When Sr4In5La intermetallic (P4/mmm) is calculated with SOGGA, the formation energy from the elements is -0.44 eV per atom. When Ta2MoGa2 intermetallic (P4/mbm) is calculated with DFT (PBEsol), the formation energy from the elements is -0.21 eV per atom. We ran HSE06 hybrid DFT on TlVF8 (thallium vanadium fluoride) (Amm2) (uniaxial strain ∥ [001]: +1%) and found that its effective mass of electrons is 0.55 m0. We ran MVS on RuCoCuAl intermetallic (P4mm) ([001]–[110] shear strain: +3%) and found that its net magnetic moment μ is 0.55 μ_B/atom. When CS2 (P42/mnm) is calculated with r2SCAN+D3(BJ), the volume per atom is 26.9 Å3/atom. When Mo3WTe8 (molybdenum tungsten telluride) (Imm2) (uniaxial strain ∥ [100]: -2.4%, transverse dimensions constant) is calculated with rev-vdW-DF2 (remark: doubtful), the reciprocal of the direction-averaged inverse hole effective mass is 0.651 m0. When Co2PdSi2 (cobalt palladium silicide) (P4/mbm) (+2.4% biaxial strain parallel to (100)) is calculated with TASK, the electronic DOS in a window of about ±0.2 eV centered on the Fermi energy is 0.511 states/eV per atom. When Sc4Ti2N (scandium titanium nitride) (I4/mmm) is calculated with PBEsol+SOC, the net magnetic moment μ is 0.57 μ_B/atom. When ScGaAl2As4 (scandium gallium aluminum arsenide) (C2/m) is calculated with revTPSS, the electronic DOS in a window of about ±0.2 eV centered on the Fermi energy is 0.312 states/eV per atom. When Sr2MgCd3 intermetallic (Cm) (lattice parameters set to Sr2MgAl3 values) is calculated with DFT-LDA, the electronic DOS in a window of about ±0.2 eV centered on the Fermi energy is 0.675 states/eV per atom. We ran DFT (PBEsol) on In2GaBAs4 (I-42m) and found that its second-order elastic constant C44 is 48.98 GPa, its polycrystalline Poisson's ratio ν (Hill average) is 0.271, its empirically estimated Vickers hardness is 5.779 GPa, its longitudinal sound velocity v_l (polycrystalline) is 4.655 km/s, its polycrystalline shear wave velocity is 2.609 km/s and its elastic-constant Debye temperature T_D is 306.2 K. When Sr2WO4 (strontium tungsten oxide) (I4/mmm) (+3% biaxial strain parallel to (100)) is calculated with MACE-MPA-0 (machine-learned potential), the volume per atom is 15.3 Å3/atom. We ran HSE06 hybrid DFT on Zn5HgSSe5 (R3) (lattice parameters set to Cd5HgSSe5 values) and found that its average nearest-neighbour interatomic distance is 2.614 Å and its mean distance d_avg of the 4 nearest atoms from the Zn site is 2.623 Å. We ran r2SCAN meta-GGA on La2Ir3GeSi4 (P-4m2) (1.5 GPa) and found that its a-axis length is 4.310 Å, its c-axis lattice parameter is 9.648 Å, its mass per unit volume is 9.631 g/cm³, its average nearest-neighbour interatomic distance is 2.584 Å and its mean distance d_avg of the 4 nearest atoms from the Ge site is 2.516 Å. When Ti2VSi3 (titanium vanadium silicide) (Amm2) (+1% (010) biaxial strain, out-of-plane dimension fixed) is calculated with r2SCAN meta-GGA, the electronic DOS in a window of about ±0.2 eV centered on the Fermi energy is 0.549 states/eV per atom, the E(ε) − E(0) is 2.632 meV atom⁻¹ and the average in-plane stress (σ_xx + σ_yy)/2 (tensile > 0) is 3.243 GPa. We ran HSE06 hybrid DFT on NiPtTe10 (nickel platinum telluride) (C2/m) (-1% biaxial strain parallel to (001)) and found that its calculated electronic band gap is 0.00 eV. When BaMg3Ge8O20 (Pm) is calculated with r2SCAN meta-GGA, the mean distance d_avg of the 8 nearest atoms from the Ba site is 2.595 Å. When MoRu4Al3 intermetallic (P4/mmm) is calculated with r2SCAN meta-GGA, the volume per atom is 13.6 Å3/atom. When Mg4MnSTe4 (I-4) is calculated with PET-OMat-S (machine-learned potential), the second-order elastic constant C44 is 17.98 GPa, the polycrystalline Poisson's ratio ν (Hill average) is 0.354, the longitudinal sound velocity v_l (polycrystalline) is 3.840 km/s, the polycrystalline shear wave velocity is 1.827 km/s and the elastic-constant Debye temperature T_D is 194.1 K. We ran PET-OMat-S (machine-learned potential) on V6NiP (P3) and found that its bulk elastic modulus is 186 GPa. When Mn5Fe2Co3 (P4/mmm) is calculated with PET-OMat-S (machine-learned potential), the G_VRH is 95.75 GPa, the Hill Young's modulus E_H is 243.1 GPa, the second-order elastic constant C11 is 266.2 GPa, the second-order elastic constant C12 is 133.7 GPa, the second-order elastic constant C13 is 130.5 GPa and the second-order elastic constant C33 is 258.9 GPa. We ran HSEsol on TiZr3S4Se4 (P3m1) and found that its calculated minimum direct band gap is 0.958 eV. We ran DD-RSH-CAM on KSrSb (P4/nmm) and found that its threshold energy for strong absorption (10 per micrometer) is 2.498 eV, its reflectance at 589 nm is 23.75 %, its refractive index at 589 nm is 2.901, its extinction coefficient at 589 nm is 0.029, its refractive index at 193 nm is 0.694 and its extinction coefficient at 193 nm is 1.300. We ran PET-MAD-S 1.6 (machine-learned potential) on SrAgSn intermetallic (P-62m) and found that its second-order elastic constant C44 is 26.00 GPa, its polycrystalline Poisson's ratio ν (Hill average) is 0.298, its longitudinal sound velocity v_l (polycrystalline) is 3.274 km/s, its polycrystalline shear wave velocity is 1.757 km/s and its elastic-constant Debye temperature T_D is 194.7 K.